Formula; Case; Functional; Remark; log10[uptake rate on W(110) / uptake rate on Si3N4] at 150 °C; log10[uptake rate on W(110) / uptake rate on Si3N4] at 250 °C; log10[uptake rate on W(110) / uptake rate on Si3N4] at 350 °C
bare W(110) against amorphous Si3N4 having 4.3 NH2 and 4.3 NH sites per nm²; "initial uptake of tetrakis(dimethylamido)hafnium after the inhibitor (diethylamino)trimethylsilane (100 Pa; a layer with a one-molecule gap in each cell wherever it stays), precursor at 10 Pa"; transition-state theory on optB88-vdW//r2SCAN+rVV10 (no better than guessing on published processes); "r2SCAN+rVV10 missed its lab check on sticking probabilities; first steps on ideal surfaces, not a film's selectivity; one patch of a glass that a learned potential made; the slab has a lower form; this approach missed its lab check on selectivity; uptake on W(110) may be too high"; 0.3; 1.9; 3.2